First-principles data

Q: What does DD-PBE0 on HSE06 geometries give for C on the Si site neighboring a P atom occupying a Si lattice site in 4H-carborundum (4H polytype, charge 0, spin 1/2, on the quasi-cubic site of Si and the quasi-cubic site of Si, about C1 symmetry, nucleus: Si with 4 C at 1.88 to 1.90 Å, 2.67 Å from the atom with the most spin) (remark: this charge is never the stable one)?
A: The Voronoi atomic spin population ρ is 0.034 electrons.

Task: estimate the HISS result for Tc on C's site in C in Fd-3m (net spin 1 μB at charge 0 and 0 μB at charge -1) (remark: this method missed its lab check).
Answer: (0/-) acceptor level above the valence band 3.45 eV and (0/-) acceptor level below the conduction band 2.57 eV

Q: What does PW6B95-D3(BJ)//ωB97X-D3(BJ) give for an intermediate of the gas-phase ligand exchange IrCl(CO)3 + SiH2Cl2 → IrH(CO)3 + SiHCl3 (singlet, whose only reacting bonds are the old Ir-Cl and the new Ir-H) (remark: not checked against measurements)?
A: The ΔH_298 with respect to the isolated reactants is -51.3 kJ mol⁻¹.

Task: estimate the PBEsol on r2SCAN geometries result for a Sb atom occupying a Ti lattice site in TiRu in Pm3̄m, No. 221 (remark: not checked against measurements).
Answer: dissolution energy of Sb with elemental bulk Sb and Ti as reference states 1.04 eV

Q: What does PBE0-D3(BJ) on r2SCAN+rVV10 geometries give for the reaction Si-O + H2S → Si-SH + H-O of one molecule with one Si-O bond in a-La₂Si₂O₇ (at one typical bond) (remark: barely checked against measurements; a learned potential made the glass; probably about 0.2 eV too low, to judge by coupled cluster on molecules; the search is unsure in glasses with a metal; many such bonds gave no path; a higher saddle may lie on the way)?
A: The energy of the activated complex relative to the free gas and the bare glass is 2.20 eV.

Q: What does PBEsol ΔSCF on r2SCAN geometries give for a Re atom occupying a Cd lattice site in cadmium(II) telluride (CdTe) (charge +1, atom: Te with 1 Re at 2.60 Å and 3 Cd at 2.93 Å, 2.6 Å from the defect) (remark: such values missed their lab check, which had only other elements)?
A: The Te 3d core-level shift (CLS) referenced to the ideal bulk crystal is 0.52 eV.

Q: What does HSE06 on r2SCAN+rVV10 geometries give for barium-doped HfO₂ in the polar Pca2_1 phase, Ba on 6.25% of cation sites with compensating V_O on 3.12% of O sites ((111) layer under equibiaxial strain of -2%, one Hf₃₀Ba₂O₆₂ special quasi-random cell, domain-wall-free switching through Pbcm with oxygen displaced across the cation layers)?
A: The calculated band-gap energy (at the transition state) is 5.15 eV.

Q: What does r²SCAN give for cation-deficient wurtzite AlN with 2.08% of cation sites vacant to compensate O on 6.25% of anion sites ((0001) film at +2% biaxial strain, Al47N45O3 cell, uniform polarization reversal through the layered hexagonal structure) (remark: not checked against measurements)?
A: The transition-state energy for polarization switching, relative to the initial polar state is 267.9 meV per formula unit and the energy difference between the reversed and initial states at fixed dopant positions is 0.0 meV per formula unit.

Q: What does r2SCAN+rVV10 give for the reaction Si-N + CH3OH → Si-OCH3 + H-N of one molecule with one Si-N bond in amorphous SiBCN (hydrogen content 8 at.%, cell composition Si₂₈B₂₄N₅₄C₈H₁₀) (single typical site: bond length 1.78 Å, Si under attack with 4 N neighbors, departing N with 3 Si neighbors and angles to the bond of 111° and 122°) (remark: the glass is a bond-switching model; this glass's gap and easiest reactions may be those of defects)?
A: The calculated Eg(Γ) before the molecule arrives is 2.74 eV, the calculated zone-centre energy gap of the cell before the neighbouring molecule reacts is 2.79 eV, the calculated Γ-point band gap of the cell at the transition state is 2.77 eV and the calculated Γ-point electronic gap of the cell in the reaction's final state is 2.74 eV.

Q: What does LC-ωPBE-D3(BJ)/SMD//B3LYP-D4 give for the aqueous cleavage of the Si-O bond of Si(OSi(OH)3)2F-OSi(OH)3 (a cluster model of SiO2) by OH⁻ (3 additional explicit waters, etchant concentration 1 mol/L, associative mechanism, alternative to the lowest-energy path located) (remark: this method missed its lab check)?
A: The activation free energy at 25 °C (largest rise from the reactants or any earlier minimum) is 54.2 kJ mol⁻¹.

Task: estimate the r2SCAN with half a core hole result for an O atom (of a hydroxyl; neighbours In at 2.15 Å (which has 6 O), In at 2.19 Å (6 O), In at 2.48 Å (6 O); H at 0.964 Å; 0.96 Å from the defect) at interstitial H (charge +1; as a hydroxyl; nearest metals In at 2.6 Å, Zn at 2.7 Å, In at 2.8 Å, Ga at 3.0 Å and In at 3.1 Å) in reduced-density amorphous InGaZnO₄ (ρ = 5.53 g cm⁻³) (broadened by 1 eV, energy scale aligned to the experimental peak of ZnO) (remark: not checked against measurements; a learned potential made the glass).
Answer: O K-edge absorption intensity at the top of peak 1 of 3 (as a cross section) 1.33 Mb, O K-edge XAS peak cross-section (peak 2 of 3) 1.08 Mb and O K-edge XANES peak cross-section (peak 3 of 3) 0.56 Mb

Q: What does r2SCAN on HSE06 geometries give for a Fe atom occupying a Ga lattice site neighboring a Ge atom occupying a Ga lattice site in β-gallia (charge 0, spin 2, on the Ga site with 4 O at a mean 1.84 Å and the Ga site with 6 O at a mean 2.00 Å, about C1 symmetry, nucleus: O with 3 Ga at 1.85 to 2.06 Å and 1 Fe at 2.09 Å, 2.09 Å from the atom with the most spin, mean of 2 alike) (remark: the sign means little, as η is near 1)?
A: The ¹⁷O quadrupole coupling constant is 3.09 MHz.

Q: What does r²SCAN give for Si in P63/mmc (hexagonal-diamond structure, in tension along [10-10], other stresses relaxed)?
A: The length of the most stretched Si–Si bond at 27.5% tensile strain is 2.818 Å.

Task: estimate the RPBE on rescaled r2SCAN geometries result for an extra Cl atom in amorphous W2N (mean over cells, without zero-point energy) (remark: not checked against measurements; the glass itself settled at a site, which makes this unsure; a cell of the glass isn't fully settled; the settled glass's own saddles weren't calculated, which makes the barrier unsure; a most stable site has a host atom moved to another place, and a lower one may have been missed; an unconverged hop may be higher; the glass itself settled at a saddle, which makes this unsure; leaves out a cell with no converged saddle; for H in metallic glasses such barriers are mostly above the measured ones; a learned potential made the glass).
Answer: diffusion barrier 3.64 eV

Q: What does HSE06 on r2SCAN+rVV10 geometries give for zb-GaN:Zn,W with Zn on 6.25% and W on 2.08% of cation sites (fully relaxed Ga₄₄Zn₃WN₄₈ supercell, one special quasi-random structure) (remark: this method missed its lab check)?
A: The calculated band-gap energy (counting any defect levels) is 2.76 eV.

Q: What does optB88-vdW//rev-vdW-DF2 give for the reaction Al(CH3)3* → Al(CH3)2* + CH3* on Al/Ni-terminated NiAl(110) precovered with 1.2 dmap per nm² (1.64 nm² cell, dmap: 1-dimethylamino-2-propoxide) (remark: the same calculation in rev-vdW-DF2 missed its lab check on clean surfaces' barriers; the layer rearranges into a lower form than its reference; counts from the reactant's rearranged layer; the top may be too high, as its layer is in a higher form than the reactant's; the search may have missed a lower arrangement of the layer)?
A: The energy barrier for the surface reaction from the adsorbed initial state is 0.58 eV.